Calculated properties

Calculations on Ga3N2As [P3m1] (-1% biaxial strain in the (10-10) plane) with r2SCAN+rVV10+SOC yield a density of electronic states g(E) within roughly 0.4 eV on either side of the Fermi level of 0.077 states/eV per atom, an E_strain of 2.332 meV/atom and an average in-plane normal stress (+ tensile, − compressive) of -2.636 GPa.